First-principles data

Calculations on KLaTi2O6 (space group I-42m, no. 121) with MS2 yield a volume per atom of 11.9 Å^3/atom. With PET-OMat-S (machine-learned potential), we obtain for the (100) surface of trirutile magnesium antimonate (7.0 Å thick layer) a surface energy σ of 1.14 J/m².